Compound & Space group & Functional & Remark & Result \\
\hline
HfGeF$_{8}$ & P6$_{2}$22 & r²SCAN+rVV10 & - & magnetic moment per atom 0.00 μB per atom \\
Li4Cr3Nb2V3O16 & Cm & r²SCAN+U & - & magnetic moment per atom 0.00 μB per atom \\
Zn$_{3}$Pd$_{4}$ & R-3 & r²SCAN & - & computed band gap E$_{g}$ 0.00 eV \\
Re$_{6}$W$_{2}$Zr$_{3}$Hf & P3m1 & the RPA on the bulk modulus (on r²SCAN's orbitals) & - & bulk modulus K calculated within the RPA 254 GPa \\
InSrNO$_{4}$ & Cmcm & PET-MAD, harmonic, on a structure that the potential relaxed and DFT didn't & - & lowest Γ-point optical phonon frequency from a machine-learned potential (negative if imaginary) -25 cm^-1; ω$_{max}$(Γ) (MLIP, no LO-TO splitting) 1382 cm^-1; lowest cell-doubling zone-boundary phonon frequency (MLIP, imaginary modes shown as negative) -24 cm^-1; most negative phonon frequency (MLIP, 0 if no imaginary modes) -25 cm^-1; highest phonon frequency from a machine-learned interatomic potential 1392 cm^-1 \\
GeTcO$_{4}$ & P2/c & r²SCAN & - & crystal density 6.48 g/cm³; ΔE vs. competing phases 42 meV atom⁻¹; cohesive energy (E$_{coh}$) 5.28 eV atom⁻¹ \\
WRuO$_{4}$N & P-1 & r²SCAN+rVV10 & - & crystal density 7.81 g/cm³; ΔE vs. competing phases 69 meV atom⁻¹; cohesive energy (E$_{coh}$) 6.00 eV atom⁻¹ \\
Al$_{10}$FeCr & P312 & r²SCAN & - & average volume per atom 14.7 Å³/atom \\
MgNaPS$_{4}$ & I-4 & r²SCAN+rVV10 & - & crystal density 1.95 g/cm³; ΔE vs. competing phases 67 meV atom⁻¹; cohesive energy (E$_{coh}$) 3.62 eV atom⁻¹ \\
Ta$_{2}$CrO$_{6}$ & P2$_{1}$/c & r²SCAN+U & - & crystal density 8.09 g/cm³; ΔE vs. competing phases 22 meV atom⁻¹ \\
CuSrS$_{2}$O$_{6}$ & P-1 & HSE & - & ΔE$_{f}$ -1.74 eV atom⁻¹ \\
Co$_{3}$NbP$_{2}$ & Amm2 & r²SCAN+rVV10 & - & average volume per atom 11.6 Å³/atom \\
TiO & Pm-3m & r²SCAN+U & - & magnetic moment per atom 0.29 μB per atom \\
Nb$_{2}$SeS$_{2}$ & C222$_{1}$ & optB88-vdW & - & average volume per atom 19.4 Å³/atom \\
V$_{2}$Ti$_{6}$LaSr$_{7}$N$_{16}$ & P4mm & r²SCAN & - & compression modulus 135 GPa \\
CoHoB$_{5}$O$_{10}$ & P2$_{1}$/c & r²SCAN+U & 4f levels left out & computed band gap E$_{g}$ 3.93 eV \\
HfSc$_{2}$Si & P4$_{2}$/n & r²SCAN & the magnetic order is undecided & site magnetic moment (max.) 0.21 μ_B; magnetisation μ$_{0M}$ 0.11 T; magnitude of the spin polarisation P at the Fermi energy 7 %; energetic preference for ferromagnetism over the lowest-lying alternative ordering 2 meV per magnetic atom \\
Li$_{2}$Si$_{2}$O$_{5}$·10H$_{2}$O & C2 & r²SCAN & - & compression modulus 28 GPa \\
rocksalt MnSe & - & r²SCAN+rVV10 & - & site magnetic moment (max.) 4.35 μ_B; magnetisation μ$_{0M}$ 0.00 T; energetic preference for ferromagnetism over the lowest-lying alternative ordering -100.3 meV per magnetic atom \\
In$_{2}$FeSe$_{3}$S & P1 & r²SCAN+rVV10 & - & ΔE$_{f}$ -0.62 eV atom⁻¹ \\
FeAuTe2 & I-42d & HSE & - & computed band gap E$_{g}$ 0.78 eV \\
WMnCo$_{2}$O$_{6}$ & R3 & r²SCAN+U & - & compression modulus 159 GPa \\
BeScCF & P6$_{3}$mc & diffusion Monte Carlo on cohesion (with LDA's fixed nodes) & - & DMC atomization energy per atom 5.52 eV atom⁻¹ \\
Mo2O5 & C2/c & r²SCAN+U & - & crystal density 4.26 g/cm³ \\